| Crystal | System | Functional | Remark | Result |
|---|---|---|---|---|
| bare a-InGaZnO₄ | N atom (bonded to 2 C and Ti, and to Zn of the surface) of intact adsorbed Ti(NMe2)4, adsorbate coverage of 0.86 per nm² | PBEsol ΔSCF on r2SCAN+rVV10 geometries | its lab check passed, but had no case like this; one small patch, and a learned potential made the glass; at best metastable, as a reacted form is lower | nitrogen 1s ionisation energy referred to the adsorbate-free surface's vacuum level after calibration against a single measured line 404.35 eV |
| β-Si₃N₄(0001) surface with 6.0 NH₂ and 6.0 NH groups per nm² | surface N atom (bonded to 2 H and 2 Si; donating 2 H bonds to N; 1.4 Å below the adsorbate-free surface's top heavy atom) beside intact adsorbed TiI4, adsorbate coverage of 0.67 per nm² | HSE06 ΔSCF on r2SCAN+rVV10 geometries | its lab check passed, but had no case like this; a bond of the surface opens | nitrogen 1s ionisation energy referred to the adsorbate-free surface's vacuum level after calibration against a single measured line 403.12 eV; N 1s binding energy shift relative to the substrate peak 2.69 eV |
| (101)-oriented α-cristobalite SiO₂ with a single-silanol surface concentration of 4.9 × 10¹⁴ cm⁻² | N atom (in a molecule with no bond to the surface; bonded to 2 C and Hf; accepting an H bond from O; one of 4 alike) of intact adsorbed Hf(NEt2)4, adsorbate coverage of 0.61 per nm² | PBEsol ΔSCF on r2SCAN+rVV10 geometries | its lab check passed, but had no case like this; at best metastable, as a reacted form is lower | nitrogen 1s ionisation energy referred to the adsorbate-free surface's vacuum level after calibration against a single measured line 402.99 eV |
| Ru(0001), with a full layer of H in fcc hollows | N atom (in C8H25MoN4; bonded to H, 2 C and Mo) of reacted Mo(NMe2)4 (turned into C8H25MoN4 (with H from the slab, on Ru)), coverage 0.99 per nm² | RPBE ΔSCF on r2SCAN+rVV10 geometries | its lab check passed, but had no case like this; other products may be lower | BE(N 1s) relative to the Fermi edge with single-line experimental calibration 399.59 eV |
| amorphous HfO2 with 6.7 OH per nm² | N atom (bonded to 2 H and N; accepting an H bond from O, donating an H bond to O) of intact adsorbed N2H4, coverage 0.84 per nm² | HSE06 ΔSCF on r2SCAN+rVV10 geometries | its lab check passed, but had no case like this; one small patch, and a learned potential made the glass | nitrogen 1s ionisation energy referred to the adsorbate-free surface's vacuum level after calibration against a single measured line 405.52 eV |
| bare θ-TaN(0001), ending in Ta | surface N atom (bonded to 6 Ta; 1.5 Å below the surface's top heavy atom; one of 12 alike) | r2SCAN ΔSCF on r2SCAN+rVV10 geometries | its lab check passed, but had no case like this | BE(N 1s) relative to the Fermi edge with single-line experimental calibration 397.59 eV; N 1s binding energy shift relative to the substrate peak -0.31 eV; initial-state contribution to the N 1s core-level shift relative to the substrate peak -0.10 eV; core-hole screening contribution to the N 1s BE shift relative to the substrate signal -0.21 eV |
| clean TiN(100) | surface N atom (bonded to 5 Ti, and to Ru of the adsorbate; 0.2 Å below the adsorbate-free surface's top heavy atom) beside the adsorbed product of the step RuCp2 → Ru(C5H5)* + C5H5*, adsorbate coverage of 0.86 per nm² | r2SCAN ΔSCF on r2SCAN+rVV10 geometries | its lab check passed, but had no case like this; the product may have lower forms | BE(N 1s) relative to the Fermi edge with single-line experimental calibration 397.69 eV; N 1s binding energy shift relative to the substrate peak 0.47 eV; initial-state contribution to the N 1s core-level shift relative to the substrate peak 0.37 eV; core-hole screening contribution to the N 1s BE shift relative to the substrate signal 0.10 eV |